Computed values

tetragonal ordered Cs0.5Na0.5Br (P4/nmm), +1.5% biaxial strain in the (001) plane, other dimensions held; HSE06+BSE; refractive index at 589 nm with excitons: 1.822